At the PBEsol level, CuNbPtW (Pmm2, No. 25) shows a lowest zone-center optical phonon frequency (negative if imaginary) of 61.78 cm^-1.
According to PBEsol, silicon pyrophosphate (P6₃/m, No. 176) (biaxial ε∥ = +2%, (0001) plane) has a lowest zone-center optical phonon frequency (negative if imaginary) of 83.68 cm^-1, an ε∞ (isotropic average) of 2.592, a n_avg (long-wavelength limit, mean over directions) of 1.610 and a refractive index difference ne − no of -0.006.
According to PET-OMAD-S (machine-learned potential), Nb2MoO8 (Cmm2) has a lowest zone-center optical phonon frequency (negative if imaginary) of -272.3 cm^-1.
At the PET-OMat-S (machine-learned potential) level, MgLaCu2Sb2 (P-3m1) shows a lowest zone-center optical phonon frequency (negative if imaginary) of 33.33 cm^-1.
According to PBEsol, Nb₆Ta (I4/mmm, No. 139) has a lowest zone-center optical phonon frequency (negative if imaginary) of 28.21 cm^-1.
At the LDA level, YCrRh6 (P4/mmm) shows a lowest zone-center optical phonon frequency (negative if imaginary) of 90.32 cm^-1.
According to PET-OMat-S (machine-learned potential), Al₃AsBSb₃ (P3m1, No. 156) has a lowest zone-center optical phonon frequency (negative if imaginary) of 37.29 cm^-1.
According to EAM (force field), Cu₂Pd₃ (R3̄m, No. 166) has a lowest zone-center optical phonon frequency (negative if imaginary) of 50.63 cm^-1.